[rev-vdW-DF2] atomic H adsorbed on Ir(111) precovered with 3.9 NH per nm², 1.03 nm² cell (remark: the layer has a lower arrangement that the search missed; the search may have missed a lower arrangement of the layer): closest H(ads)–Ir(surf) contact = 1.61 Å